Crystal	Symmetry	Method	Remark	Energy of formation [eV per atom]
Ti2Ta2Zn	Fmmm	MACE-MPA-0 (machine-learned potential)	-	-0.04
Ag5SnSe6	C2/m	PET-OMat-S (machine-learned potential)	-	-0.13
Pd4SeS7	P3m1	vdW-DF-C09	doubtful: it includes the strain energy of another functional's geometry	-0.43
ZrCuGe	P4/nmm	PET-OMat-S (machine-learned potential)	-	-0.59
RhAg8	I4/mmm	HSE06 hybrid DFT	doubtful: it includes the strain energy of another functional's geometry	0.08
Ti3Zn3N	Fd-3m	MS-B86bl	doubtful: it includes the strain energy of another functional's geometry	-0.72
BaSrAl4Ge4	Cmmm	SOGGA11	-	-0.56
Pd2SnP	Pnma	r²SCAN+SOC	doubtful: it includes the strain energy of another functional's geometry	-0.43
HfTaW2Si2	Fmm2	PET-OMAD-S (machine-learned potential)	-	-0.44
Cu3AgPb2Te6	P1	AM05	doubtful: it includes the strain energy of another functional's geometry	0.08
NiAu2Zn3	P4/mmm	r²SCAN+rVV10	-	-0.22
Cs6AgAuO2	P-6m2	DFT (PBEsol)	-	-0.68
Ir2Si	Pnma	r²SCAN+SOC	doubtful: it includes the strain energy of another functional's geometry	-0.46
ZrNbTiGe2	Cmmm	MS1	doubtful: it includes the strain energy of another functional's geometry	-0.74
In3B2PAs4	Imm2	mBEEF	doubtful: it includes the strain energy of another functional's geometry	0.08
NbV3O10	Pm	DFT-LDA	doubtful: it includes the strain energy of another functional's geometry	-2.58
MgNi5	Cmmm	r²SCAN+rVV10	-	0.00
Ti4Cr3N7	I4mm	BEEF-vdW	not the ground state; doubtful: it includes the strain energy of another functional's geometry	-1.10
Co5Ni2	C2/m	HSE06 hybrid DFT	doubtful: it includes the strain energy of another functional's geometry	-0.07
MgCd2Hg2Se5	I-4m2	rSCAN	doubtful: it includes the strain energy of another functional's geometry	-0.69
SrNi4Ga2	I4/mcm	HSE06 hybrid DFT	doubtful: it includes the strain energy of another functional's geometry	-0.29
In2GaP2Sb	Cm	HSE06 hybrid DFT	-	-0.28
Ra2SrPtO6	Fm-3m	DFT (PBEsol)	-	-1.94
Mo4CrW3Mn4Al4	P-43m	SevenNet-0 (machine-learned potential)	not the ground state	-0.12
Zr2NbIn	P4/mmm	rMS-RPBEl	doubtful: it includes the strain energy of another functional's geometry	-0.21
Au3Ag3Ga	P63/m	r2SCAN meta-GGA	doubtful: it includes the strain energy of another functional's geometry	-0.04
Na3Li3Zn2NiO6	P31m	DFT (PBEsol)	-	-1.44
Au2Ag2Sn	C2/c	HSE06 hybrid DFT	-	-0.07
NiSeS	R-3m	r²SCAN+rVV10	-	-0.36
Ba2Ag3Se2S2	I4/mmm	BEEF-vdW	doubtful: it includes the strain energy of another functional's geometry	-0.96
Au2Zn2In	I4/mmm	DFT (PBEsol)	-	-0.16
Y2Te3	Fddd	r²SCAN+SOC	doubtful: it includes the strain energy of another functional's geometry	-1.70